r2SCAN+rVV10 gives a polar Pca2_1 ZrO2(001) slab between two CoAl(110) electrodes held at the same potential (8 cation planes thick, CsCl-type CoAl strained to fit the film, abrupt single-domain model, polarization counted from cubic fluorite, polarized from bottom to top, with one O moved from the film's outermost layer into the electrode at the bottom interface, one per 80 Å², neutral cell) (remark: not checked against measurements; the electrode is strained by up to 6.5%) a relaxed O–Al nearest-neighbor distance of the moved O of 1.83 Å.